two-atom system of uncharged Rb and Hg in free space, lowest electronic state found, classical scattering, repulsive part of the potential, Hg projectile on a stationary Rb target, lab-frame energy
functional: scalar-relativistic r²SCAN
remark: not checked against measurements
nuclear stopping cross section (at 335 eV): 758 eV Å²
nuclear stopping cross section (at 1004 eV): 1450 eV Å²
nuclear stopping cross section (at 3347 eV): 2760 eV Å²
nuclear stopping cross section (at 10041 eV): 4530 eV Å²

two-atom system of uncharged S and Sn in free space, lowest electronic state found, classical scattering, repulsive part of the potential, S projectile on a stationary Sn target, lab-frame energy
functional: scalar-relativistic r²SCAN
remark: not checked against measurements
nuclear stopping cross section (at 127 eV): 176 eV Å²
nuclear stopping cross section (at 381 eV): 317 eV Å²
nuclear stopping cross section (at 1270 eV): 557 eV Å²
nuclear stopping cross section (at 3810 eV): 805 eV Å²

an isolated pair of neutral V and Ta atoms, lowest electronic state found, classical scattering by the repulsive part of the potential, V striking Ta at rest, by laboratory energy
functional: scalar-relativistic r²SCAN
remark: not checked against measurements
nuclear stopping cross section (at 128 eV): 168 eV Å²
nuclear stopping cross section (at 384 eV): 335 eV Å²
nuclear stopping cross section (at 1282 eV): 649 eV Å²
nuclear stopping cross section (at 3845 eV): 1060 eV Å²

two-atom system of uncharged He and Tl in free space, lowest electronic state found, classical scattering, repulsive part of the potential, Tl projectile on a stationary He target, lab-frame energy
functional: scalar-relativistic r²SCAN
remark: not checked against measurements
nuclear stopping cross section (at 5206 eV): 378 eV Å²
nuclear stopping cross section (at 15619 eV): 579 eV Å²
nuclear stopping cross section (at 52062 eV): 828 eV Å²
nuclear stopping cross section (at 156185 eV): 987 eV Å²

two-atom system of uncharged Ta and Tl in free space, lowest electronic state found, classical scattering, repulsive part of the potential, Tl projectile on a stationary Ta target, lab-frame energy
functional: scalar-relativistic r²SCAN
remark: not checked against measurements
nuclear stopping cross section (at 213 eV): 620 eV Å²
nuclear stopping cross section (at 639 eV): 1210 eV Å²
nuclear stopping cross section (at 2129 eV): 2390 eV Å²
nuclear stopping cross section (at 6388 eV): 4200 eV Å²

two-atom system of uncharged O and Xe in free space, lowest electronic state found, classical scattering, repulsive part of the potential, Xe projectile on a stationary O target, lab-frame energy
functional: scalar-relativistic r²SCAN
remark: not checked against measurements
nuclear stopping cross section (at 921 eV): 568 eV Å²
nuclear stopping cross section (at 2762 eV): 1030 eV Å²
nuclear stopping cross section (at 9206 eV): 1660 eV Å²
nuclear stopping cross section (at 27619 eV): 2270 eV Å²

two-atom system of uncharged N and Ta in free space, lowest electronic state found, classical scattering, repulsive part of the potential, Ta projectile on a stationary N target, lab-frame energy
functional: scalar-relativistic r²SCAN
remark: not checked against measurements
nuclear stopping cross section (at 1392 eV): 487 eV Å²
nuclear stopping cross section (at 4176 eV): 916 eV Å²
nuclear stopping cross section (at 13918 eV): 1570 eV Å²
nuclear stopping cross section (at 41755 eV): 2260 eV Å²

an isolated pair of neutral C and Ti atoms, lowest electronic state found, classical scattering by the repulsive part of the potential, C striking Ti at rest, by laboratory energy
functional: scalar-relativistic r²SCAN
remark: not checked against measurements
nuclear stopping cross section (at 125 eV): 75.6 eV Å²
nuclear stopping cross section (at 375 eV): 132 eV Å²
nuclear stopping cross section (at 1251 eV): 190 eV Å²
nuclear stopping cross section (at 3753 eV): 226 eV Å²

two-atom system of uncharged Zn and Br in free space, lowest electronic state found, classical scattering, repulsive part of the potential, Zn projectile on a stationary Br target, lab-frame energy
functional: scalar-relativistic r²SCAN
remark: not checked against measurements
nuclear stopping cross section (at 182 eV): 341 eV Å²
nuclear stopping cross section (at 545 eV): 643 eV Å²
nuclear stopping cross section (at 1818 eV): 1210 eV Å²
nuclear stopping cross section (at 5455 eV): 1870 eV Å²

an isolated pair of neutral Rh and La atoms, lowest electronic state found, classical scattering by the repulsive part of the potential, Rh striking La at rest, by laboratory energy
functional: scalar-relativistic r²SCAN
remark: not checked against measurements
nuclear stopping cross section (at 174 eV): 420 eV Å²
nuclear stopping cross section (at 522 eV): 867 eV Å²
nuclear stopping cross section (at 1741 eV): 1690 eV Å²
nuclear stopping cross section (at 5222 eV): 2770 eV Å²

two-atom system of uncharged Ni and Nb in free space, lowest electronic state found, classical scattering, repulsive part of the potential, Nb projectile on a stationary Ni target, lab-frame energy
functional: scalar-relativistic r²SCAN
remark: not checked against measurements
nuclear stopping cross section (at 258 eV): 449 eV Å²
nuclear stopping cross section (at 775 eV): 871 eV Å²
nuclear stopping cross section (at 2583 eV): 1670 eV Å²
nuclear stopping cross section (at 7749 eV): 2680 eV Å²

two-atom system of uncharged Ga and Ru in free space, lowest electronic state found, classical scattering, repulsive part of the potential, Ga projectile on a stationary Ru target, lab-frame energy
functional: scalar-relativistic r²SCAN
remark: not checked against measurements
nuclear stopping cross section (at 169 eV): 345 eV Å²
nuclear stopping cross section (at 507 eV): 651 eV Å²
nuclear stopping cross section (at 1690 eV): 1180 eV Å²
nuclear stopping cross section (at 5070 eV): 1940 eV Å²